DFT results

Compound  Symmetry  System  Method  Remark  Result  experimental value
hexagonal Ga2S3  P6_1, no. 169  -  PBEsol+D3(BJ)  doubtful: it includes the strain energy of another functional's geometry  E_form -0.81 eV per atom  Ga2S3 (Cc): formation enthalpy = -516.3 kJ/mol (298 K)
trigonal HfPt2O6  P-31m, no. 162  neutral point defect V_Pt, simulation box of 27 atoms  r2SCANh  -  calculated widest gap in the density of states around E_F 1.928 eV; calculated highest occupied to lowest unoccupied eigenvalue gap 0.000 eV  -